crystal & space group & case & method & energy relative to the unstrained cell [meV/atom] & mean in-plane stress, positive in tension [GPa] \\
\hline
K2SeS & P6_3mc, No. 186 & +4.5% (0001) biaxial strain & DFT (PBEsol) & 17.03 & 1.825 \\